Simulation summary

Crystal; Symmetry; Case; Method; Result
andalusite (Al2SiO5); -; +4.5% uniaxial strain along [001], other dimensions held; rigid-ion Morse (force field); "strain energy Es 21.85 meV/atom; uniaxial normal stress (compression negative) 14.20 GPa"
SiGe; Imm2, no. 44; +1% biaxial strain in the (010) plane; GFN1-xTB (tight binding); "strain energy Es 2.078 meV/atom; mean in-plane stress (negative in compression) 1.423 GPa"